compound & symmetry & theory & result \\
\hline
orthorhombic HfTa$_{2}$Sb & Cmcm, No. 63 & DFT-r2SCAN & mean Bader charge (Hf) 1.20 e; mean Bader charge (Ta) 0.17 e; mean Bader charge (Sb) -1.54 e \\
tetragonal RbO$_{2}$H$_{2}$F & P$\bar{4}$2$_{1}$m, No. 113 & DFT-r2SCAN & elastic constant (C11) 36.4 GPa; elastic constant (C12) 24.3 GPa; elastic constant (C13) 15.6 GPa; elastic constant (C33) 34.4 GPa; elastic constant (C44) 8.6 GPa; elastic constant (C66) 12.7 GPa \\
orthorhombic ScZrZn$_{6}$ & Amm2, No. 38 & DFT-r2SCAN & nearest neighbours (Zn–Zn) 2.69 Å; nearest neighbours (Sc–Zn) 2.80 Å; nearest neighbours (Zr–Zn) 2.81 Å \\
tetragonal Ti$_{2}$Fe$_{2}$RuIrGa$_{2}$ & P$\bar{4}$m2, No. 115 & DFT-r2SCAN & log moment slope with log volume 2.90; hydrostatic bulk modulus 208 GPa \\
tetragonal SrCa$_{2}$AsCl$_{3}$ & P4/mmm, No. 123 & r²SCAN+rVV10 & energy above hull 41 meV/atom; cohesive energy 4.26 eV/atom; density 2.91 g/cm³ \\
monoclinic C$_{8}$H$_{3}$Cl$_{2}$FN$_{2}$ & P2$_{1}$/c, No. 14 & r²SCAN+rVV10 & volume 12 Å³ per atom \\
rhombohedral Y$_{8}$CuTe$_{4}$Se$_{3}$ & R$\bar{3}$m, No. 166 & r²SCAN+rVV10 & bulk modulus 68 GPa \\
CsYCoSe3 & Cmcm & r²SCAN+rVV10 & mean Bader basin volume (Cs) 37.3 Å³; mean Bader basin volume (Y) 14.8 Å³; mean Bader basin volume (Co) 14.0 Å³; mean Bader basin volume (Se) 36.4 Å³ \\